DFT results

perovskite CaTiO3 supercell of 8 formula units with 1 Ti replaced by Zn and another 2 by Ta, lowest-energy configuration found, zero stress, space group P1
functional: r2SCAN+rVV10
remark: not checked against measurements
share of O in the valence band edge: 0.71
share of Zn in the valence band edge: 0.24
share of Ti in the conduction band edge: 0.93

Sc(MeCp)3 adsorbed on Al/Sc-terminated Al3Sc(111) precovered with 6.9 H per nm², 2.03 nm² cell
functional: RPBE//rev-vdW-DF2
remark: the same calculation in rev-vdW-DF2 missed its lab check on clean surfaces; the surface itself rearranges; the search may have missed a lower arrangement of the layer
adsorption energy (negative if bound): 0.14 eV
change in adsorption energy from the clean surface (positive if weaker): 0.28 eV